Calculated properties

[r2SCAN meta-GGA] Ga4AlP5 [I-4m2], (100) surface, 5.8 Å film (remark: doubtful: it includes the strain energy of another functional's geometry): surface energy = 1.0 J/m2